Computed values

Mo₃Al₂Ge₄ [C2, monoclinic] was studied in r²SCAN, where its imaginary dielectric function ε2 (interband only) at 3 eV equals 18 and its imaginary dielectric function ε2 (interband only) at 5 eV equals 19. Within r²SCAN, YCuSn₂ [P4/nmm, tetragonal] is found to have an imaginary dielectric function ε2 (interband only) at 3 eV of 14 and an imaginary dielectric function ε2 (interband only) at 5 eV of 7.3. La₄Mg₅Co₂ [P2/m, monoclinic] was studied in r²SCAN, where its imaginary dielectric function ε2 (interband only) at 0.5 eV equals 87, its imaginary dielectric function ε2 (interband only) at 0.75 eV equals 54, its imaginary dielectric function ε2 (interband only) at 1 eV equals 42, its imaginary dielectric function ε2 (interband only) at 1.25 eV equals 32, its imaginary dielectric function ε2 (interband only) at 1.5 eV equals 23 and its imaginary dielectric function ε2 (interband only) at 2 eV equals 15. Sc₄Sb₂AsSe [P2/m, monoclinic] was studied in r²SCAN, where its imaginary dielectric function ε2 (interband only) at 0.5 eV equals 4.2, its imaginary dielectric function ε2 (interband only) at 0.75 eV equals 6.6, its imaginary dielectric function ε2 (interband only) at 1 eV equals 9.0, its imaginary dielectric function ε2 (interband only) at 1.25 eV equals 10, its imaginary dielectric function ε2 (interband only) at 1.5 eV equals 11 and its imaginary dielectric function ε2 (interband only) at 2 eV equals 10.